Calculated properties

| crystal | system | method | remark | result |
|---|---|---|---|---|
| reaction HCl* → Cl* + H* on Si-terminated CoSi2(111) precovered with 8.1 Cl per nm² | 1.12 nm² surface supercell | rev-vdW-DF2 | this method missed its lab check on clean surfaces' barriers; the surface itself rearranges; the barrier may be too high, as the path starts above the reactants' lowest state | intrinsic activation energy of the surface step, from the adsorbed reactant 1.78 eV; reverse barrier referenced to the products adsorbed separately 1.28 eV |
| formation of MoF5* and NH* from Mo(NH)F5* on the Mo/N-terminated (001) facet of β-phase Mo2N | - | r²SCAN+rVV10//rev-vdW-DF2 | the same calculation in rev-vdW-DF2 missed its lab check; may include the slab's own magnetism | intrinsic activation energy of the surface step, from the adsorbed reactant 0.29 eV |
| MoOI* dissociation to MoO* + I* at the (111) surface of molybdenum | - | r²SCAN+rVV10//rev-vdW-DF2 | the same calculation in rev-vdW-DF2 missed its lab check | intrinsic activation energy of the surface step, from the adsorbed reactant 0.58 eV |
| reaction Ni(EtCp)* → Ni* + (EtCp)* on Si-terminated NiSi2(111) | - | RPBE//rev-vdW-DF2 | - | intrinsic activation energy of the surface step, from the adsorbed reactant 0.68 eV |
| (C2H5)C5H5(a) → (C2H5)C5H4(a) + H(a) on ruthenium (0001) | EtCpH: 1-ethylcyclopentadiene | r²SCAN+rVV10//rev-vdW-DF2 | the same calculation in rev-vdW-DF2 missed its lab check | intrinsic activation energy of the surface step, from the adsorbed reactant 0.31 eV; transition-state energy relative to the gas-phase reactant -2.55 eV |
| reaction iPr-dad* → CH3CH(CH3)NCHCNCH(CH3)CH3* + H* on Co/Si-terminated CoSi(100) | iPr-dad: 1,4-diisopropyl-1,4-diazabutadiene | r²SCAN+rVV10//rev-vdW-DF2 | the same calculation in rev-vdW-DF2 missed its lab check; the energy of spin polarization is rev-vdW-DF2's; the slab's lower magnetic state isn't used | intrinsic activation energy of the surface step, from the adsorbed reactant 0.52 eV |
| CH3CH2CH2* dissociation to CH3CH2CH* + H* at the (211) surface of rhodium | - | r²SCAN+rVV10//rev-vdW-DF2 | the same calculation in rev-vdW-DF2 missed its lab check; the slab's lower magnetic state isn't used | intrinsic activation energy of the surface step, from the adsorbed reactant 0.32 eV |
| the reaction Al(iPr-amd)(C2H5)* → Al(C2H5)* + iPr-amd* on Al-terminated θ-CuAl2(001) | iPr-amd: N,N'-diisopropylacetamidinate | r²SCAN+rVV10//rev-vdW-DF2 | the same calculation in rev-vdW-DF2 missed its lab check; DFT didn't follow the whole path | intrinsic activation energy of the surface step, from the adsorbed reactant 1.10 eV |
| Al(C2H5)I* decomposition to AlI* + C2H5* on an Al-terminated γ-TiAl(110) slab | - | r²SCAN+rVV10//rev-vdW-DF2 | the same calculation in rev-vdW-DF2 missed its lab check; the slab's lower magnetic state isn't used | intrinsic activation energy of the surface step, from the adsorbed reactant 0.38 eV |
| elementary step CH2NH2* + * → CH2* + NH2* on Ir(111) | - | rev-vdW-DF2 | this method missed its lab check | intrinsic activation energy of the surface step, from the adsorbed reactant 1.85 eV |
| reaction Al(N(CH3)2)2(Cp)* → Al(N(CH3)2)2* + (Cp)* on Al-terminated Al3Ta(110) | - | rev-vdW-DF2 | this method missed its lab check; the barrier may be too low, as DFT didn't follow the whole path | intrinsic activation energy of the surface step, from the adsorbed reactant 1.08 eV; transition-state energy relative to the gas-phase reactant -2.00 eV |
| surface reaction SiH3Cl_ad → SiH2Cl_ad + H_ad on Si-precovered, Si-terminated C54-TiSi2(111) (8.8 Si_ad nm⁻²) | 1.36 nm² surface supercell | r²SCAN+rVV10//rev-vdW-DF2 | the same calculation in rev-vdW-DF2 missed its lab check on clean surfaces' barriers | intrinsic activation energy of the surface step, from the adsorbed reactant 0.92 eV; reverse barrier referenced to the products adsorbed separately 1.61 eV; transition-state energy relative to the gas-phase reactant 0.61 eV |